First-principles data

FeNi2P [I-4], (110) surface by RPBE => energy of nitrogen adsorption with the revised Perdew–Burke–Ernzerhof (RPBE) functional 1.13 eV, energy of oxygen adsorption with the revised Perdew–Burke–Ernzerhof (RPBE) functional 1.20 eV, RPBE adsorption energy of N relative to that of O -0.07 eV
La5Rh4P [Immm] by DFT-r2SCAN => cell volume per atom 24.7 Å³ per atom